DFT results

r²SCAN+rVV10 run on monoclinic (P21/c) ZrO2 with Al on 6.25% of the cation sites, Si on 3.12% of the cation sites and compensating vacancies on 1.56% of the O sites, stress-free, one quasi-random Zr29Al2SiO63 cell (remark: the monoclinic phase is strongly distorted) finished: mean q_B(Al) = 2.60 e, mean q_B(Zr) = 2.68 e, mean q_B(Si) = 3.31 e, mean q_B(O) = -1.37 e
r²SCAN+rVV10 run on wurtzite AlN with B on 16.7% of the cation sites, with the dopants filling adjacent basal planes in turn, stress-free, Al40B8N48 cell finished: mean q_B(Al) = 2.50 e, mean q_B(B) = 2.25 e, mean q_B(N) = -2.46 e
r²SCAN+rVV10 run on AlN (wurtzite), Zn content 4.17% and Sn content 4.17% of cation sites, stress-free, one quasi-random Al44Zn2Sn2N48 cell finished: mean q_B(Al) = 2.50 e, mean q_B(Zn) = 1.09 e, mean q_B(Sn) = 2.05 e, mean q_B(N) = -2.42 e
r²SCAN+rVV10 run on monoclinic ZrO₂, space group P21/c, doped with aluminum (6.25% of cation sites) and containing 1.56% compensating oxygen vacancies, clamped to the polar phase's (001) plane at -2% biaxial strain, in its own lowest orientation, one quasi-random Zr30Al2O63 cell finished: mean q_B(Al) = 2.59 e, mean q_B(Zr) = 2.67 e, mean q_B(O) = -1.35 e
r²SCAN+rVV10 run on zinc blende Al0.83Sc0.17N with O on 12.5% of the anion sites and compensating vacancies on 4.17% of the cation sites, stress-free, one quasi-random Al38Sc8N42O6 cell finished: mean q_B(Al) = 2.49 e, mean q_B(Sc) = 1.90 e, mean q_B(N) = -2.38 e, mean q_B(O) = -1.66 e
r²SCAN+rVV10 run on wurtzite AlN with Lu on 4.17% of the cation sites, stress-free, one quasi-random Al46Lu2N48 cell finished: mean q_B(Al) = 2.50 e, mean q_B(Lu) = 1.93 e, mean q_B(N) = -2.48 e
r²SCAN+rVV10 run on zinc and silicon co-doped AlN, hexagonal BN-like polymorph with planarity enforced, 8.33% and 8.33% of cation sites respectively, clamped to the wurtzite phase's (0001) plane at +2% biaxial strain, one quasi-random Al40Zn4Si4N48 cell finished: mean q_B(Al) = 2.53 e, mean q_B(Zn) = 1.14 e, mean q_B(Si) = 3.18 e, mean q_B(N) = -2.46 e
r²SCAN+rVV10 run on layered hexagonal (held flat) Al0.67Sc0.33N with B on 8.33% of the cation sites, clamped to the wurtzite phase's (0001) plane at -3% biaxial strain, one quasi-random Al28Sc16B4N48 cell finished: mean q_B(Al) = 2.50 e, mean q_B(Sc) = 1.86 e, mean q_B(B) = 2.27 e, mean q_B(N) = -2.27 e
r²SCAN+rVV10 run on Sc-substituted AlN in the layered hexagonal phase, kept flat, with Sc at 27.1% cation-site occupancy, clamped to the wurtzite phase's (0001) plane at 0% biaxial strain, one quasi-random Al35Sc13N48 cell finished: mean q_B(Al) = 2.52 e, mean q_B(Sc) = 1.85 e, mean q_B(N) = -2.34 e
r²SCAN+rVV10 run on P42/nmc ZrO₂ containing 3.12 cation% Al, 3.12 cation% Y and compensating vacancies on 1.56% of O sites, stress-free, one quasi-random Zr30AlYO63 cell finished: mean q_B(Al) = 2.59 e, mean q_B(Zr) = 2.69 e, mean q_B(Y) = 2.27 e, mean q_B(O) = -1.36 e
r²SCAN+rVV10 run on AlN (wurtzite), B content 4.17% and Y content 4.17% of cation sites, stress-free, one quasi-random Al44B2Y2N48 cell finished: mean q_B(Al) = 2.50 e, mean q_B(B) = 2.18 e, mean q_B(Y) = 1.96 e, mean q_B(N) = -2.46 e
r²SCAN+rVV10 run on orthorhombic HfO₂ (Pbcn, nonpolar) doped with 3.12 cation% Al and 1.56 anion% F, stress-free, one quasi-random Hf31AlO63F cell finished: mean q_B(Al) = 2.61 e, mean q_B(Hf) = 2.74 e, mean q_B(O) = -1.38 e, mean q_B(F) = -0.85 e
r²SCAN+rVV10 run on zinc blende AlN with Lu on 41.7% of the cation sites, stress-free, one quasi-random Al28Lu20N48 cell finished: mean q_B(Al) = 2.48 e, mean q_B(Lu) = 1.90 e, mean q_B(N) = -2.23 e
r²SCAN+rVV10 run on sphalerite-type AlN with La occupying 25% of the cation sublattice, stress-free, one quasi-random Al36La12N48 cell finished: mean q_B(Al) = 2.47 e, mean q_B(La) = 1.78 e, mean q_B(N) = -2.30 e
r²SCAN+rVV10 run on polar orthorhombic (Pca2_1) HfO₂, Al on 6.25% of cation sites, Ce on 3.12% of cation sites, compensating O vacancies on 1.56% of O sites, stress-free, one quasi-random Hf29Al2CeO63 cell finished: mean q_B(Al) = 2.60 e, mean q_B(Hf) = 2.73 e, mean q_B(Ce) = 2.37 e, mean q_B(O) = -1.38 e
r²SCAN+rVV10 run on wurtzite AlN with Be on 25% of the cation sites and Ge on 25% of the cation sites, stress-free, one quasi-random Al24Be12Ge12N48 cell finished: mean q_B(Al) = 2.50 e, mean q_B(Be) = 1.73 e, mean q_B(Ge) = 2.07 e, mean q_B(N) = -2.20 e